Computed values

| compound | system | theory | remark | position of the 0/-1 level above the valence-band top of orthorhombic Hf₀.₅Zr₀.₅O₂ [eV] |
|---|---|---|---|---|
| Si on Hf's site near the interface of orthorhombic Hf0.5Zr0.5O2(100) on amorphous SiO2 | 0.1 Å into the amorphous SiO2 from interface 1, at a site bonded to 6 O | r²SCAN | one site in one model; one charge is only metastable; includes a wider rearrangement of the stack; not converged with the cell's size; the same calculation in HSE06 missed its lab check | 4.73 |